Computed values

r2SCAN gives a (010)-oriented slab of WIrCo2 (approximately 9 Å in thickness, {10-10}-oriented in the parent hexagonal frame, rhodium in place of the outermost iridium) (remark: doubtful) a magnetic moment per atom of 0.6 μ_B/atom.
HSE06 gives the Nb_Ti defect in trigonal TiMo3Si2C6 (P3m1) (1 out of 4) a substitution energy E_sub of 0.9 eV.
PBEsol predicts that a (001)-oriented slab of Pd3AuSn (thickness t ≈ 9 Å (ordered-cell indices)) has a work function φ of 5.0 eV.
r2SCAN gives a neutral Mg vacancy in Mg2ScPd3 (P4/mmm) (48-atom cell) a DOS within ~0.4 eV of EF of 0.419 states/eV per atom.